{"compound": "α-cristobalite SiO2(101) with 4.9 single silanols per nm²", "system": "band of the Si-O stretch of OH bonded to Si and Sn (one mode per cell) at the reacting site before the step Sn-O-H* + HfCl4 → Sn-O-HfCl3* + HCl (earlier: SnCl4 binds at O-H and loses Cl as HCl, then H2O replaces the grafted group's Cl with OH, releasing HCl (three times)), 1.6 nm² cell", "method": "r²SCAN+rVV10", "remark": "such values missed their lab check in r2SCAN+rVV10", "harmonic vibrational frequency [cm^-1]": 828}